Calculated properties

Compound & Space group & Method & K_0 [GPa] \\
\hline
CuZrGe & #62 & r²SCAN & 145 \\
PbGe₂O₆ & #162 & r²SCAN & 189 \\
SnCd₃₀Se₂₁S₁₁ & #8 & r²SCAN & 49 \\
Bi2HgO4 & P21/c & r²SCAN+rVV10 & 42 \\
Cu5TeS3 & R3m & r²SCAN & 81 \\
Ru3Al2Si & Cmmm & r²SCAN & 242 \\
Zn₃Pt₂K₂C₆ & #164 & r²SCAN+rVV10 & 82 \\
Ta2NbN3 & P-62m & r²SCAN & 351 \\
ZnCuSi₃N₅ & #4 & r²SCAN & 216 \\
TaWGe & P-62m & r²SCAN & 244 \\
Ga₂Ru₅Hf₂ & #156 & r²SCAN & 220 \\
Ba8Sr7Hg(O2)16 & P1 & r²SCAN & 73 \\